DFT results

We ran r²SCAN+rVV10 on a free-standing ZrO2 slab (parent phase: monoclinic P21/c, orientation: (111), cation layers: 5) (4 O replaced by NH on each surface per 49 Å² cell) (remark: not checked against measurements) and found that its mean bond length of O bound to 2 cations (at the surface) is 2.03 Å, its mean Bader charge of O bound to 2 cations (at the surface) is -1.30 e, its mean bond length of O bound to 3 cations (at the surface) is 2.16 Å, its mean Bader charge of O bound to 3 cations (at the surface) is -1.34 e, its mean bond length of O bound to 4 cations (at the surface) is 2.20 Å and its mean Bader charge of O bound to 4 cations (at the surface) is -1.37 e.

When a t-Hf0.5Zr0.5O2 (112) slab in vacuum (P42/nmc, 5 cation layers) (hkl relative to a 3.6 Å × 3.6 Å × 5.2 Å cell, alternating Hf and Zr cation planes, unpassivated) is calculated with r²SCAN+rVV10 (remark: not checked against measurements; the film left that phase as it relaxed, and what it became depends on the search), the mean bond length of O bound to 2 cations (at the surface) is 2.03 Å, the mean Bader charge of O bound to 2 cations (at the surface) is -1.25 e, the mean bond length of O bound to 3 cations (at the surface) is 2.12 Å and the mean Bader charge of O bound to 3 cations (at the surface) is -1.31 e.